DD-PBE0 on HSE06 geometries predicts that the $\mathrm{Cu_{Si}}$ defect in diamond cubic silicon (charge -2, spin 1/2, about Cs symmetry, nucleus: Si with 4 Si at 2.36 to 2.37 Å, 5.72 Å from the atom with the most spin, mean of 2 alike) has a Voronoi spin population of the atom of 0.037 electrons.